First-principles data

## gallium nitride, defect pair of substitutional Fe on the Ga site and substitutional Mg on the Ga site, charge -1, spin 5/2, about Cs symmetry, nucleus: Ga with 4 N at 1.94 to 1.95 Å, 3.18 Å from the atom with the most spin
PBEsol on HSE06 geometries results
remark: the isotropic part lacks core polarization
gallium-69 contact hyperfine constant: 10.6 MHz
axial hyperfine coupling constant b of ⁶⁹Ga (with A∥ = a + 2b): 1.10 MHz